amorphous SiO2 surface with 4.1 OH nm⁻², etch step (*O)2SiF2 + H2O(g) → (*O)SiF2(OH) + *OH (H2O breaking the Si-O back bond; once the site has reacted with 1 HF), initial Si site coordination: 2 F at 1.57/1.58 Å + 2 O at 1.59/1.61 Å, A_cell = 1.45 nm² by transition-state theory on ωB97M-V//r²SCAN+rVV10 (remark: r2SCAN+rVV10 missed its lab check on barriers; one patch of a glass that a learned potential made; one site of one small amorphous model; the surface is metastable, as it has a lower form) -> log10 of the rate of passing over the activation barrier in s⁻¹ per available site, gas reactant at 1 Torr, 25 °C -8.6, log10 of the rate of passing over the activation barrier in s⁻¹ per available site, gas reactant at 1 Torr, 250 °C -4.2, log10 of the rate of passing over the activation barrier in s⁻¹ per available site, gas reactant at 1 Torr, 600 °C -1.7, log10 of the kinetic constant in s⁻¹ for the adsorbed molecule passing over the barrier at 25 °C -8.3, log10 of the kinetic constant in s⁻¹ for the adsorbed molecule passing over the barrier at 250 °C 0.4, log10 of the kinetic constant in s⁻¹ for the adsorbed molecule passing over the barrier at 600 °C 5.0
Si(111) with a full layer of H, one on each top Si atom, etch step (*Si)Si(OH)3 + H2O(g) → *SiH + Si(OH)4(g) (H2O breaking the last Si-Si back bond), 1.15 nm² supercell by transition-state theory on rev-vdW-DF2//r²SCAN+rVV10 (remark: r2SCAN+rVV10 missed its lab check on barriers; the reference surface relaxed to a lower form) -> log10 of the rate of passing over the activation barrier in s⁻¹ per available site, gas reactant at 1 Torr, 25 °C -15.0, log10 of the rate of passing over the activation barrier in s⁻¹ per available site, gas reactant at 1 Torr, 250 °C -7.8, log10 of the rate of passing over the activation barrier in s⁻¹ per available site, gas reactant at 1 Torr, 600 °C -3.8, log10 of the kinetic constant in s⁻¹ for the adsorbed molecule passing over the barrier at 25 °C -11.0, log10 of the kinetic constant in s⁻¹ for the adsorbed molecule passing over the barrier at 250 °C -1.1, log10 of the kinetic constant in s⁻¹ for the adsorbed molecule passing over the barrier at 600 °C 4.2